Simulation summary

- LuCuGa2 [Cmcm]: r²SCAN Vzz at the Lu nucleus 0.84 ×10²¹ V/m², EFG asymmetry parameter η at the Lu site 0.01, absolute value of the nuclear quadrupole coupling constant of lutetium 70.8 MHz, max. NQR freq. (Lu) 15.2 MHz, Vzz at the Cu nucleus 1.26 ×10²¹ V/m², EFG asymmetry parameter η at the Cu site 0.94
- Ti₅Ta₂Nb₂ [No. 2]: r²SCAN Vzz at the Ta nucleus 9.13 ×10²¹ V/m², EFG asymmetry parameter η at the Ta site 0.07, absolute value of the nuclear quadrupole coupling constant of tantalum 700 MHz, max. NQR freq. (Ta) 150 MHz, Vzz at the Nb nucleus 3.06 ×10²¹ V/m², EFG asymmetry parameter η at the Nb site 0.72